Simulation summary

[HSE] an In dangling bond (backed by two As and two O) near the interface of Al2O3 on In-terminated InAs(001), 1.0 Å into the InAs from interface 1, the upper cation-terminated (001) face of InAs against Al2O3, total charge 0, reaction: In• + HF → In-F + H (remark: one path at one site in one model; the released atom ends up bonded, not free; an end point may not be fully relaxed; may include a change elsewhere in the stack; a carrier stays in the bands, so the reacting atoms have another charge; not checked against measurements): reverse barrier = 0.32 eV
[DD-PBE0] H_i defect in amorphous In-Ga-Sn oxide, cation ratio In:Ga:Sn = 4:1:1, realization no. 6 of the 155-atom cell (remark: a learned potential made the glass; the activation energy is too high, to judge by measurements on In-Ga-Zn oxides): long-range migration barrier from the deepest site (charge +1) = 1.54 eV
[RPBE] Co (P6_3/mmc, #194), shear plane (11-22), shear direction [-1-123], remaining stresses zero: true shear stress (at 1.4% shear strain) = 1.56 GPa, true shear stress (at 3.5% shear strain) = 3.81 GPa, true shear stress (at 7% shear strain) = 7.05 GPa, true shear stress (at 10.5% shear strain) = 9.17 GPa, true shear stress (at 12.2% shear strain) = 9.62 GPa, true shear stress (at 14% shear strain) = 9.48 GPa
[r²SCAN] Be grain-boundary diffusion in fcc Rh along the Σ5 (310)[001] symmetric tilt boundary (remark: this method missed its lab check): activation energy including any defect formation (along [001]) = 1.50 eV, activation energy including any defect formation (along [1-30]) = 1.56 eV, activation energy in the easiest direction minus the bulk's = -1.50 eV, activation energy in the easiest direction minus the bulk's, plus the segregation energy = -2.41 eV
[r²SCAN+rVV10] amorphous SiO2 with 2.1 OSiMe3 and 2.1 OH per nm², etch step (*O)3Si(OH) + HF(g) + H2O(g) → (*O)2SiF(OH) + *OH + H2O(g) (HF breaking the Si-O back bond, with H2O as the proton's relay), at the Si that starts bonded to O at 1.60, O at 1.61, O at 1.62 and O at 1.65 Å, whose 1.61 Å bond breaks, 1.45 nm² cell (remark: this method missed its lab check on barriers; a higher saddle may lie on the way; a lower path may exist; one patch of a glass that a learned potential made; one site of one small amorphous model): activation barrier (from the adsorbed state) = 1.48 eV, transition-state energy (relative to the separated reactants) = 0.27 eV
[ωB97M-V/SMD//B3LYP-D4] the aqueous cleavage of the Si-O bond of Si(NH2)2(OH)-OSiH3 (a cluster model of silicon oxynitride) by OH⁻ with N(CH3)4⁺, 3 further explicit waters, etchant at 1 mol/L, its parts already together, associative path (remark: this method missed its lab check): Gibbs energy barrier at 25 °C (largest rise from the reactants or any minimum reached first) = 47.8 kJ/mol, log10 of the Eyring rate per bond in s⁻¹ (25 °C, 1 mol/L of preassociated etchant) = 4.4
[RPBE//rev-vdW-DF2] reaction Ir(acac)(CO)* → Ir(CO)* + acac* on Si-terminated IrSi(011) (axes b < a < c), acac: acetylacetonate (remark: DFT didn't follow the whole path; the top lies below the separated reactants or products): activation barrier from the adsorbed reactant = 0.00 eV
[r²SCAN] a-Ga-Zn-O (cation ratio Ga:Zn = 2:1), Ga atom (bonded to 4 O; 3.74 Å from the defect) at an O vacancy with one H 2.8 Å away (charge -1; as H on metal; the missing O was bonded to 2 Ga and 1 Zn; the metals nearest to the vacant site are Ga at 1.5 Å, Ga at 1.5 Å, Zn at 2.6 Å, Ga at 3.5 Å and Zn at 3.5 Å) (remark: not checked against measurements; a learned potential made the glass; metals trap two of the electrons; without the cell's charged background, about 0.2 eV higher per unit of positive charge; with the core hole its sign may differ): initial-state Ga 1s binding-energy shift (relative to its element's mean in the defect-free film) = -0.31 eV, initial-state Ga 1s binding-energy shift (relative to the same atom without the defect) = 0.03 eV
[GGA-PBEsol] hydroxylated tetragonal SrTiO3(001), SrO-ended, with 3.3 OH that bridge two Sr and 3.3 lattice OH per nm², band of the Ti-O stretch of OH bonded to two Sr and Ti (mixed with the symmetric Sr-O stretch of OH bonded to two Sr and Ti; skeletal bend at OH bonded to two Sr and Ti; 3 modes per cell), 1.2 nm² per periodic cell (remark: the real surface's full reconstruction is left out): mean length of the stretching bonds = 2.069 Å
[HSE06 ΔSCF on r²SCAN+rVV10 geometries] hydroxylated m-HfO2(001) at a bridging OH coverage of 7.6 nm⁻², surface Hf atom (bonded to 6 O and H; 1.1 Å below the adsorbate-free surface's top heavy atom) beside reacted B2H6 (rearranged), surface coverage 0.95 nm⁻² (remark: its lab check passed, but had no case like this; its calibration, in a metal, may not carry over; other products may be lower; less sure for a transition metal in a compound): core-level Hf 4f7/2 binding energy (from the vacuum level of the adsorbate-free surface, calibrated to one measured line) = 21.68 eV
[DD-PBE0 on HSE06 geometries] zinc-blende GaP (F-43m, #216), hydrogen at an interstitial site neighboring a nitrogen-on-phosphorus substitution, charge 0, spin 1/2, about C3v symmetry, nucleus: P with 4 Ga at 2.35 to 2.36 Å, 5.81 Å from the atom with the most spin, mean of 3 alike: net spin on the atom (in its Voronoi cell) = 0.019 electrons
[r²SCAN] amorphous In-Ga-Zn oxide (In:Ga:Zn = 1:1:4), O atom (bonded to 1 Ga and 2 Zn; 3.03 Å from the defect) at an O vacancy (charge 0; the missing O was bonded to 1 In and 2 Zn; nearest metals Zn at 1.6 Å, Zn at 1.7 Å, In at 1.8 Å, Zn at 2.8 Å and In at 3.0 Å) (remark: not checked against measurements; a learned potential made the glass; with the core hole its sign may differ): initial-state O 1s binding-energy shift (relative to its element's mean in the defect-free film) = -0.76 eV, initial-state O 1s binding-energy shift (relative to the same atom without the defect) = -0.27 eV
[r²SCAN+rVV10] pristine β-Ga2O3(010), I atom (bonded to 2 Ga of the surface) of reacted SiH2I2 (split into SiH2 (on O) and 2 × I (on Ga)), surface coverage 0.73 nm⁻² (remark: the surface is metastable, as it has a lower form; other products may be lower): shortest bond length I-Ga (to the surface) = 2.61 Å, longest bond length I-Ga (to the surface) = 2.75 Å, height above the adsorbate-free surface's top heavy atom = 2.0 Å
[transition-state theory on HSE06-D3(BJ)//r²SCAN+rVV10] bare (1-102) surface of α-Al2O3, etch step CHF3(g) → CHF2 (on 1 Al and 1 O) + F (on 1 Al) (CHF3 breaking its C-F bond), A_cell = 1.22 nm² (remark: not checked against measurements): log10 of the rate of crossing the barrier in s⁻¹ (from the gas at 1 Torr, per free site, 25 °C) = -15.3, log10 of the rate of crossing the barrier in s⁻¹ (from the gas at 1 Torr, per free site, 250 °C) = -8.3, log10 of the rate of crossing the barrier in s⁻¹ (from the gas at 1 Torr, per free site, 600 °C) = -4.3, log10 of the rate constant of crossing the barrier in s⁻¹ (from the adsorbed state, 25 °C) = -13.7, log10 of the rate constant of crossing the barrier in s⁻¹ (from the adsorbed state, 250 °C) = -2.4, log10 of the rate constant of crossing the barrier in s⁻¹ (from the adsorbed state, 600 °C) = 3.7
[r²SCAN] a-In-Zn-O (cation ratio In:Zn = 1:1), O atom (bonded to 4 In at 2.09 to 2.33 Å), quenched structure 5, no defects (remark: such values missed their lab check; a learned potential made the glass): quadrupole coupling C_Q of ¹⁷O = -3.35 MHz, field-gradient asymmetry η = 0.07
[r²SCAN] Ga substituting for As near the interface of Al2O3 with the cation-terminated In0.5Ga0.5As(001) surface, within the In0.5Ga0.5As layer, 7.9 Å from its lower (001) face (cation-terminated) adjoining Al2O3 at interface 2, first shell 2 Ga + 2 In (remark: one site in one model; shallow levels aren't counted): stable charge across the gap of In0.5Ga0.5As = 0.00 e
[ωB97M-V/SMD//B3LYP-D4 with no outer waters] aqueous [Cu(C9H6NO)(H2O)4]⁺, octahedral, doublet, ligand bound by 1 phenolic O and 1 ring N; ligand, in any protonation state: 8-hydroxyquinolinate: intrinsic atomic orbital charge on Cu = 1.40 e, intrinsic atomic orbital charge on the 8-hydroxyquinolinate ligand = -0.65 e, mean intrinsic atomic orbital charge per water ligand = 0.06 e, intrinsic atomic orbital charge on the most positive H = 0.437 e, spin population on Cu = 0.74
[HISS] interstitial H in amorphous In2O3 (in cells of 150 atoms), mean over samples, Fermi level at the conduction band minimum, against ½H2 (remark: a learned potential made the glass; the activation energy is too high, to judge by measurements on In-Ga-Zn oxides): lowest formation energy plus long-range migration barrier (charge +1) = -0.03 eV
[optB88-vdW//rev-vdW-DF2] adsorbed layer of H atoms on Al-terminated Ni2Al3(10-11), slab cell with a surface area of 1.21 nm² (remark: not checked against measurements; lies above a mixture of thinner and denser layers in rev-vdW-DF2): mean formation energy per adsorbate (6.6 per nm², against H2(g)) = -0.23 eV, mean formation energy per adsorbate (8.3 per nm², against H2(g)) = -0.23 eV
[scalar-relativistic ωB97M-V] two-atom system of uncharged Os and Ir in free space, lowest potential curve found, separated-atom asymptote set to zero (remark: not checked against measurements; lacks spin-orbit coupling, which matters here): interaction energy (1.8 Å apart) = 1.012 eV, interaction energy (2 Å apart) = -1.840 eV
[PBEsol on HSE06 geometries] HfO2/SiO2 on Si(110), interstitial H (charge +1; 1.2 Å into the amorphous HfO2 from the SiO2/HfO2 interface nearest the channel's lower face; nearest its centre are H at 0.0 Å, O at 1.0 Å and O at 2.4 Å) in a stack (remark: atoms' shifts narrowly missed their lab check; one small model of the interface): initial-state O 1s binding-energy shift caused by the defect (one atom 1.0 Å from the defect's centre) = 1.62 eV, initial-state O 1s binding-energy shift caused by the defect (one atom 2.4 Å from the defect's centre) = 0.46 eV, initial-state Hf 4f binding-energy shift caused by the defect (one atom 2.5 Å from the defect's centre) = 0.42 eV, initial-state O 1s binding-energy shift caused by the defect (one atom 2.5 Å from the defect's centre) = 0.22 eV, initial-state Hf 4f binding-energy shift caused by the defect (one atom 2.7 Å from the defect's centre) = 0.59 eV, initial-state Hf 4f binding-energy shift caused by the defect (one atom 2.8 Å from the defect's centre) = 0.48 eV
[r²SCAN on r²SCAN+rVV10 geometries] amorphous SiO_x (x = 1.5) in a supercell of composition Si44O66, reaction Si-Si + HCl → Si-Cl + H-Si of one molecule with one Si-Si bond, for a typical Si–Si bond of 2.33 Å, with 3 O and 1 Si neighbors on the attacked atom and 1 O and 3 Si on the leaving atom, whose other bonds make angles of 104°, 108° and 114° with this bond (remark: not checked against measurements; the glass is a bond-switching model): energy of the molecule beside the bond before it reacts (relative to the free gas and the empty glass) = 0.04 eV
[rev-vdW-DF2] clean Ir(111), band of the Mo-O stretch of O bonded to Ir and Mo (one mode per cell) at the reacting site after the step MoO2Cl* → MoO2* + Cl* (earlier: MoO2Cl2 dissociates at its bond to Cl), 1.0 nm² per periodic cell (remark: such values missed their lab check in r2SCAN+rVV10; the product may have lower forms): harmonic wavenumber = 744 cm-1
[r²SCAN on r²SCAN+rVV10 geometries] clean (10-10)-oriented AlN surface, Cl atom (in Cl4Ta; bonded to Ta) of reacted TaCl5 (split into Cl4Ta (on Al and N) and Cl (on Al)), surface coverage 1.08 nm⁻² (remark: other products may be lower): Bader charge of Cl (ground state) = -0.55 e, Bader charge of Cl (with the core hole, counting its charge) = 0.10 e, adsorbate's gain of Bader electrons with the core hole (which overstates the charge transfer) = 0.37